{"compound": "bare amorphous InGaZnO4", "system": "Ta atom (in C8H24N4Ta; bonded to 4 N, and to O of the surface) of the adsorbed product of the step Ta(NMe2)5 → Ta(NMe2)4* + NMe2*, coverage 0.86 per nm²", "method": "r2SCAN+rVV10", "remark": "one small patch, and a learned potential made the glass; the product may have lower forms", "shortest Ta-N bond distance [Å]": 1.96, "distance from Ta to its farthest bonded N neighbor [Å]": 2.38, "length of the Ta-O bond to the substrate [Å]": 1.88, "z − z(top heavy atom of the adsorbate-free surface) [Å]": 1.4}
{"compound": "pristine ruthenium (0001) substrate", "system": "Ta atom (bonded to 5 N, and to 2 Ru of the surface) of intact adsorbed Ta(NMe2)5, θ = 0.99 nm⁻²", "method": "r2SCAN+rVV10", "remark": "at best metastable, as a reacted form is lower", "shortest Ta-N bond distance [Å]": 2.08, "distance from Ta to its farthest bonded N neighbor [Å]": 2.32, "shortest adsorbate–surface Ta–Ru distance [Å]": 2.73, "d_max(Ta–Ru_surf) [Å]": 2.87, "z − z(top heavy atom of the adsorbate-free surface) [Å]": 2.5}